Calculated properties

| Formula | Space group | Functional | Result |
|---|---|---|---|
| Ti5Co4Cu | P4/mmm | r2SCAN | stiffness coefficient c11 247 GPa; stiffness coefficient c12 101 GPa; stiffness coefficient c13 115 GPa; stiffness coefficient c33 237 GPa; stiffness coefficient c44 88.0 GPa; stiffness coefficient c66 89.9 GPa |
| scandium(III) bromide (ScBr3) | R-3 | r²SCAN+rVV10 shifted to the HSE06 gap | n_o(589 nm) 2.08; n (E ∥ c, λ = 589 nm) 2.03 |